Simulation summary

Within DFT (PBEsol), In4Al4P6SbAs (space group Cm) is found to have an energy of mixing from In2Al2P3Sb and In2Al2P3As in the R3m structure of 2.616 meV/atom.